{"formula": "BiHfSr2O6", "sg": "P21/c", "xc": "GGA-PBEsol", "bulk modulus [GPa]": 135}
{"formula": "VNiGa", "sg": "P63/mmc", "xc": "GGA-PBEsol", "bulk modulus [GPa]": 188}
{"formula": "ZrNiIr", "sg": "Imma", "xc": "PET-OMat-S (machine-learned potential)", "bulk modulus [GPa]": 201}
{"formula": "GaZn2AuCa", "sg": "Fmm2", "xc": "r²SCAN", "bulk modulus [GPa]": 73}
{"formula": "Sn6Cu3Co", "sg": "P21/c", "xc": "PET-OMat-S (machine-learned potential)", "bulk modulus [GPa]": 72}
{"formula": "Sn2Pd3Mg2", "sg": "R3m", "xc": "GGA-PBEsol", "bulk modulus [GPa]": 105}
{"formula": "CoPd2Se4", "sg": "C2/m", "xc": "PET-OMat-S (machine-learned potential)", "bulk modulus [GPa]": 91}
{"formula": "Al8Ga3InAs12", "sg": "Cm", "xc": "PET-OMAD-S (machine-learned potential)", "bulk modulus [GPa]": 65}
{"formula": "Li2SnS3", "sg": "Cc", "xc": "SevenNet-0 (machine-learned potential)", "bulk modulus [GPa]": 26}
{"formula": "TiHf4N4", "sg": "I4/m", "xc": "GGA-PBEsol", "bulk modulus [GPa]": 240}
{"formula": "Co3NiAg2Al6", "sg": "I4mm", "xc": "MACE-MPA-0 (machine-learned potential)", "bulk modulus [GPa]": 142}
{"formula": "ordered InTe0.5Se0.5", "sg": "P2/m", "xc": "PET-MAD-S 1.6+D3(BJ) (machine-learned potential)", "bulk modulus [GPa]": 26}
{"formula": "Ga3Pd2Ca3Ge", "sg": "P-62m", "xc": "GGA-PBEsol", "bulk modulus [GPa]": 65}
{"formula": "AuK2Rb2Br2Cl", "sg": "P2/m", "xc": "PET-OMAD-S (machine-learned potential)", "bulk modulus [GPa]": 13}
{"formula": "Ni12PtFeCo4", "sg": "P-1", "xc": "MACE-MPA-0 (machine-learned potential)", "bulk modulus [GPa]": 213}
{"formula": "ordered Cd0.8Zn0.2Se0.2Te0.8", "sg": "I-4m2", "xc": "PET-MAD-S 1.6+D3(BJ) (machine-learned potential)", "bulk modulus [GPa]": 43}
{"formula": "Hf2ZrTiN4", "sg": "C2/m", "xc": "MACE-MPA-0 (machine-learned potential)", "bulk modulus [GPa]": 261}
{"formula": "Sn2BeMgAs4", "sg": "I-4", "xc": "PET-MAD-S 1.6 (machine-learned potential)", "bulk modulus [GPa]": 57}
{"formula": "ordered Ag2Te0.5SeS1.5", "sg": "C2/m", "xc": "PET-OMat-S (machine-learned potential)", "bulk modulus [GPa]": 66}
{"formula": "β-Y2Si2O7", "xc": "r²SCAN", "bulk modulus [GPa]": 149, "lab value": "Y2Si2O7 (γ, P21/c): bulk modulus = 112 GPa (ceramic)"}
{"formula": "Fe2Sc3Mg", "sg": "P4/mmm", "xc": "GGA-PBEsol", "bulk modulus [GPa]": 79}
{"formula": "ordered Mg2Si0.5Ge0.5Se4", "sg": "F-43m", "xc": "PET-MAD-S 1.6 (machine-learned potential)", "bulk modulus [GPa]": 62}
{"formula": "ordered Sc2In0.5Al0.5", "sg": "P-6m2", "xc": "GGA-PBEsol", "bulk modulus [GPa]": 74}
{"formula": "ZnTi4Ge7", "sg": "I-4m2", "xc": "PET-OMat-S (machine-learned potential)", "bulk modulus [GPa]": 104}
{"formula": "MgCo2AsP", "sg": "Fmm2", "xc": "r²SCAN", "bulk modulus [GPa]": 142}
{"formula": "Al2CaBa2P4", "sg": "C2/m", "xc": "PET-MAD-S 1.6+D3(BJ) (machine-learned potential)", "bulk modulus [GPa]": 52}
{"formula": "Sc4Y4As4Bi3Sb", "sg": "R3m", "xc": "GGA-PBEsol", "bulk modulus [GPa]": 74}
{"formula": "V3NbO10", "sg": "Pm", "xc": "GGA-PBEsol", "remark": "doubtful: it relaxed to a cell whose proportions differ from the given one's by over 8%", "bulk modulus [GPa]": 100}
{"formula": "Ag3RbTe2", "sg": "C2/m", "xc": "r²SCAN", "bulk modulus [GPa]": 13}
{"formula": "ordered BaSe1.5S0.5", "sg": "P1", "xc": "PET-OMat-S+D3(BJ) (machine-learned potential)", "bulk modulus [GPa]": 32}
{"formula": "Pt2YLa", "sg": "Amm2", "xc": "PET-OMAD-S (machine-learned potential)", "bulk modulus [GPa]": 92}
{"formula": "BiFe2SbO8", "sg": "Immm", "xc": "r²SCAN", "remark": "not the ground state", "bulk modulus [GPa]": 188}